DFT results

WC predicts that intermetallic Ir₂AgZn₄ (No. 65) has a mean density of states in a window of roughly ±0.2 eV centred on EF of 0.266 states/eV per atom.
r²SCAN gives Sn₂CGe (No. 186) (under biaxial strain of -3.6% in the (101̄0) plane, other dimensions fixed) a mean density of states in a window of roughly ±0.2 eV centred on EF of 0.143 states/eV per atom, a strain energy Es of 37.43 meV per atom and an average of the two in-plane principal stresses (tension taken as positive) of -8.244 GPa.
HISS+SOC gives NbMo₂Se₂Te₄ (No. 156) (under biaxial strain of -4.5% in the (0001) plane, other dimensions fixed) a mean density of states in a window of roughly ±0.2 eV centred on EF of 0.365 states/eV per atom.
PBEsol gives Ni2Ga2Al (P-3m1) (-1% biaxial strain in the (0001) plane) a mean density of states in a window of roughly ±0.2 eV centred on EF of 0.261 states/eV per atom, a strain energy Es of 2.695 meV per atom and an average of the two in-plane principal stresses (tension taken as positive) of -3.305 GPa.
LDA predicts that intermetallic SrPt₂Ag₃ (No. 191) has a mean density of states in a window of roughly ±0.2 eV centred on EF of 0.337 states/eV per atom.
optB86b-vdW gives silver nickel vanadium sulfide (AgNi₂VS₄) (No. 111) (uniaxially strained by +2.4% along [110]) a mean density of states in a window of roughly ±0.2 eV centred on EF of 0.790 states/eV per atom, an electron spin polarization in an energy window around EF of -45.95 % and a highest spin moment of any atom of 0.525 Bohr magnetons.
MVS gives Rh2Al3 (P-3m1) (on the lattice of Pt2Al3) a mean density of states in a window of roughly ±0.2 eV centred on EF of 0.571 states/eV per atom.
PBEsol gives intermetallic CaMgAu₂ (No. 123) (+2.4% [100]/[001] shear strain) a mean density of states in a window of roughly ±0.2 eV centred on EF of 0.397 states/eV per atom, an average vF of 8.256 10⁵ m/s, a strain energy Es of 1.014 meV per atom and a τ of 0.706 GPa.
AM05 gives cadmium lanthanum oxide (CdLa₃O) (No. 221) (remark: doubtful) a mean density of states in a window of roughly ±0.2 eV centred on EF of 0.658 states/eV per atom.
LAK predicts that MnP-type NiGe ((001)-plane biaxial strain: -2%) has a mean density of states in a window of roughly ±0.2 eV centred on EF of 0.321 states/eV per atom.
r²SCAN gives intermetallic LuTi₂Ga₄ (No. 139) (uniaxially strained by +1.2% along [001]) a mean density of states in a window of roughly ±0.2 eV centred on EF of 0.720 states/eV per atom, a strain energy Es of 1.135 meV per atom and a uniaxial stress (+ tensile, − compressive) of 1.722 GPa.
rev-vdW-DF2 predicts that intermetallic RuCu₂Al (No. 47) has a mean density of states in a window of roughly ±0.2 eV centred on EF of 0.347 states/eV per atom and an average vF of 5.076 10⁵ m/s.
WC predicts that T′-La₂CuO₄ has a mean density of states in a window of roughly ±0.2 eV centred on EF of 0.141 states/eV per atom.
r²SCAN gives Cu3Au-type VIr₃ (uniaxially strained by +1.5% along [001]) a mean density of states in a window of roughly ±0.2 eV centred on EF of 0.491 states/eV per atom, an average vF of 5.152 10⁵ m/s, a strain energy Es of 3.967 meV per atom and a uniaxial stress (+ tensile, − compressive) of 6.243 GPa.
LDA gives strontium tantalum nitride (SrTaN₂) (No. 166) a mean density of states in a window of roughly ±0.2 eV centred on EF of 0.345 states/eV per atom, an average vF of 5.760 10⁵ m/s, a Drude plasma energy ħω_p averaged over directions of 5.252 eV, a ħω_p,ab of 5.581 eV, a Drude plasma energy ħω_p along the c axis of 4.521 eV and a directionally averaged resistivity–mean free path product of 11.70 10⁻¹⁶ Ω m².
HISS gives copper tin antimonide (Cu₂SnSb) (No. 160) (lattice parameters set to Au₂SnSb values) (remark: doubtful: a control may not isolate what it is meant to, or may not be quite as described) a mean density of states in a window of roughly ±0.2 eV centred on EF of 0.348 states/eV per atom and an average vF of 8.101 10⁵ m/s.